Computed values

According to r2SCAN meta-GGA, Ir-193 Mossbauer data on cubic Ir2CuSi in Fm-3m has a chemical isomer shift of Ir relative to iridium metal of -0.96 mm/s and a quadrupole splitting (QS) at the Ir site of 0.00 mm/s.

According to r2SCAN meta-GGA, Ir-193 Mossbauer data on tetragonal CaRhIrAs2 in I-4m2 has a chemical isomer shift of Ir relative to iridium metal of -0.66 mm/s.

According to r2SCAN meta-GGA, the 193Ir Mössbauer spectrum of Y2Fe3Ir in P63/mmc has a chemical isomer shift of Ir relative to iridium metal of 1.53 mm/s.

According to r2SCAN meta-GGA, Ir-193 Mossbauer data on tetragonal Ti2Mn2CoIrSi2 in P-4m2 has a chemical isomer shift of Ir relative to iridium metal of 0.62 mm/s.

According to r2SCAN meta-GGA, Ir-193 Mossbauer data on cubic ScIrPtSn in F-43m has a chemical isomer shift of Ir relative to iridium metal of -0.16 mm/s and a quadrupole splitting (QS) at the Ir site of 0.00 mm/s.

At the r2SCAN meta-GGA level, Ir-193 Mossbauer data on rhombohedral Sr3CdIrO6 in R-3c shows a chemical isomer shift of Ir relative to iridium metal of -0.85 mm/s.

According to r2SCAN meta-GGA, the 193Ir Mössbauer spectrum of SrNiIrO6 in P312 has a chemical isomer shift of Ir relative to iridium metal of 0.95 mm/s.

According to r2SCAN meta-GGA, Ir-193 Mossbauer data on hexagonal Hf6IrBi2 in P-62m has a chemical isomer shift of Ir relative to iridium metal of 2.47 mm/s.

At the r2SCAN+rVV10 level, Ir-193 Mossbauer data on monoclinic IrVTe4 in Cm shows a chemical isomer shift of Ir relative to iridium metal of -0.67 mm/s.

According to r2SCAN meta-GGA, the 193Ir Mössbauer spectrum of Cu3Ir3S8 in R-3m has a chemical isomer shift of Ir relative to iridium metal of -0.34 mm/s.

According to r2SCAN meta-GGA, Ir-193 Mossbauer data on cubic ScZrNiIr in F-43m has a chemical isomer shift of Ir relative to iridium metal of 2.31 mm/s.

According to r2SCAN meta-GGA, Ir-193 Mossbauer data on rhombohedral La6CoIrPt2 in R3 has a chemical isomer shift of Ir relative to iridium metal of 3.63 mm/s.